{"formula": "m-Hf0.5Zr0.5O2 (011) slab in vacuum (P21/c, 8 cation layers)", "case": "Hf and Zr in alternate planes, in-plane lattice relaxed, with areas as cut, bare", "xc": "r2SCAN+rVV10", "remark": "not checked against measurements", "mean cation–anion bond length in cation layer 1 (numbered from the surface, average of the two faces) [Å]": 2.069, "mean cation–anion bond length in cation layer 2 (numbered from the surface, average of the two faces) [Å]": 2.127, "mean cation–anion bond length in cation layer 3 (numbered from the surface, average of the two faces) [Å]": 2.133, "mean cation–anion bond length in cation layer 4 (numbered from the surface, average of the two faces) [Å]": 2.136}
{"formula": "a free-standing (100) film of 2 cation layers cut from polar orthorhombic (Pca21) ZrO2", "case": "polar axis c, with 2 × (O replaced by 2 F) on each face per 26 Å² cell", "xc": "r2SCAN+rVV10", "remark": "not checked against measurements", "mean cation–anion bond length in cation layer 1 (numbered from the surface, average of the two faces) [Å]": 2.101}
{"formula": "a free-standing (110) film of 5 cation layers cut from cubic (Fm-3m) HfO2", "case": "bare, held to its symmetry", "xc": "r2SCAN+rVV10", "remark": "not checked against measurements; keeps its phase only while its symmetry is held", "mean cation–anion bond length in cation layer 1 (numbered from the surface, average of the two faces) [Å]": 2.107, "mean cation–anion bond length in cation layer 2 (numbered from the surface, average of the two faces) [Å]": 2.184, "mean cation–anion bond length in cation layer 3 (numbered from the surface, average of the two faces) [Å]": 2.182}